First-principles data

* a-Te$_{71}$As$_{23}$Sb$_{6}$: r2SCAN+D3 (remark: a learned potential made the glass) formation energy 0.102 eV/atom
* a-ZnO-Ga$_{2}$O$_{3}$ (molar ratio 85.1:14.9): r2SCAN+rVV10 (remark: a learned potential made the glass) minimum thermal conductivity at 300 K (Cahill-Pohl model) 0.96 W m-1 K-1, Cahill-Pohl lower limit to the thermal conductivity at high T 1.1 W m-1 K-1, longitudinal wave velocity 5.20 km/s, S-wave velocity 2.57 km/s